Simulation summary

Crystal & Case & Functional & Remark & Closest approach of the projectile to any Mo atom [Å] & Closest approach of the projectile to any S atom [Å] & Greatest recoil energy of any of the slab's S atoms [eV] & Greatest recoil energy of any of the slab's Mo atoms [eV] \\
\hline
single-layer MoS2 nanosheet & one impact of a neutral 25 eV Ne atom, 0° incidence along the surface normal, b = 1.44 Å and b = 1.89 Å for two top-layer S atoms, Ts = 0 K & r2SCAN molecular dynamics & one trajectory, not a mean & 1.73 & 1.67 & 2.34 & 2.14 \\